Computed values

bare Ge(100), with buckled dimers (p(2×2)), C atom (bonded to 3 C) of intact adsorbed Pt(MeCp)Me3, coverage 0.78 per nm² by r2SCAN ΔSCF on r2SCAN+rVV10 geometries (remark: not checked against measurements; partly dissociated, with a bond stretched by over 18%; at best metastable, as a reacted form is lower) → initial-state part of the C 1s shift (relative to C bonded to 3 C and Pt in gaseous Pt(MeCp)Me3) 0.43 eV
aminated m-HfO2(001) with 3.8 bridging NH2/nm² and 3.8 bridging OH/nm², C atom (in C7H5CoO2; bonded to H, 2 C and Co; one of 5 alike) of reacted CoCp(CO)2 (turned into C7H7CoNO2 (with NH2 from the slab, on Hf)), at a coverage of 0.95/nm² by r2SCAN ΔSCF on r2SCAN+rVV10 geometries (remark: not checked against measurements; the surface is metastable, as it has a lower form; other products may be lower) → initial-state part of the C 1s shift (relative to C bonded to H, 2 C and Co in gaseous CoCp(CO)2) -0.75 eV
bare (0001)-oriented slab of hexagonal La2O3, C atom (bonded to O and 2 C, and to O of the surface) of intact adsorbed hexafluoroacetylacetone (enol), at a coverage of 0.83/nm² by r2SCAN ΔSCF on r2SCAN+rVV10 geometries (remark: not checked against measurements) → initial-state part of the C 1s shift (relative to C bonded to O and 2 C in gaseous Hhfac, 1.23, 1.43 and 1.54 Å from its heavy neighbours) -0.25 eV
clean (0001) surface of cobalt, C atom (bonded to 3 H and C) of intact adsorbed EtCOOH, at a coverage of 1.19/nm² by r2SCAN ΔSCF on r2SCAN+rVV10 geometries (remark: not checked against measurements) → initial-state part of the C 1s shift (relative to C bonded to 3 H and C in gaseous EtCOOH, after adding the adsorbate-free surface's work function) 1.32 eV